First-principles data

r2SCAN run on filled skutterudite CaRu₄P₁₂ finished: λ at the reflectance dip = 700 nm, reflectance at the dip = 31 %